First-principles data

r2SCAN run on TbNi2Si2(1 0 3) slab in I4/mmm, spin-restricted finished: surface energy σ = 1.59 J m-2
r2SCAN+rVV10 run on BaSrPdHg(1 1 1) slab in F-43m finished: surface energy σ = 0.66 J m-2
r2SCAN run on Ca2Sc3CO4(0 0 1) slab in I4/mmm finished: surface energy σ = 0.48 J m-2
r2SCAN run on LiYPtSb in F-43m, (331) surface finished: surface energy σ = 0.18 J m-2